According to r²SCAN, Na4Ti3Cr2O12 in P1 has a calculated gap between filled and empty bands at the mesh's k-points, which can be wider than the band gap (0 if under 0.1 eV) of 0.42 eV.
According to GGA-PBE, Co3Pt3C in Fd-3m has a calculated gap between filled and empty bands at the mesh's k-points, which can be wider than the band gap (0 if under 0.1 eV) of 0.00 eV.
According to GGA-PBE, Ta7Co6B8 in P6/m has a calculated gap between filled and empty bands at the mesh's k-points, which can be wider than the band gap (0 if under 0.1 eV) of 0.00 eV.
At the PBE+U level, Na2Cr3TaO8 in R-3m shows a calculated gap between filled and empty bands at the mesh's k-points, which can be wider than the band gap (0 if under 0.1 eV) of 2.61 eV.
At the PBE+U level, LiMn3Fe4O12 in Im-3 shows a calculated gap between filled and empty bands at the mesh's k-points, which can be wider than the band gap (0 if under 0.1 eV) of 0.00 eV.
According to PBE+U, Gd2LaNi9 in R-3m has a calculated gap between filled and empty bands at the mesh's k-points, which can be wider than the band gap (0 if under 0.1 eV) of 0.00 eV.
At the GGA-PBE level, Fe2Al3Si in Fd-3m shows a calculated gap between filled and empty bands at the mesh's k-points, which can be wider than the band gap (0 if under 0.1 eV) of 0.00 eV.
At the GGA-PBE level, Nd2Ni6As5 in I4/mmm (remark: 4f levels left out) shows a calculated gap between filled and empty bands at the mesh's k-points, which can be wider than the band gap (0 if under 0.1 eV) of 0.00 eV.
According to GGA-PBE, Mg2ScNi in P63cm has a calculated gap between filled and empty bands at the mesh's k-points, which can be wider than the band gap (0 if under 0.1 eV) of 0.00 eV.
At the r²SCAN level, NaMgVF6 in P-31c shows a calculated gap between filled and empty bands at the mesh's k-points, which can be wider than the band gap (0 if under 0.1 eV) of 1.11 eV.
At the GGA-PBE level, La2MnSi2 in Pbam shows a calculated gap between filled and empty bands at the mesh's k-points, which can be wider than the band gap (0 if under 0.1 eV) of 0.00 eV.
According to GGA-PBE, Cr2Ni6P3 in Pmmn has a calculated gap between filled and empty bands at the mesh's k-points, which can be wider than the band gap (0 if under 0.1 eV) of 0.00 eV.